Computed values

Calculations on tetragonal LiGdCl4 (lithium gadolinium chloride) (space group I41/a, no. 88) with r2SCAN shifted to the HSE06 gap yield a refractive index at 589 nm (across c) of 1.77 and a refractive index at 589 nm (along c) of 1.79.